A surface F atom (bonded to Mo of the adsorbate; 0.9 Å above the adsorbate-free surface's top heavy atom) beside reacted MoO2Cl2 (turned into Cl2FMoO2 (with F from the slab, on F and Sn)) on fluorinated rutile-type SnO2(110) with 4.7 F/nm² in on-top sites and 4.7 F/nm² in bridge sites (coverage 0.78 per nm²) was studied in r2SCAN+rVV10 (remark: other products may be lower), where its bond length F-Mo (to the adsorbate) equals 1.90 Å.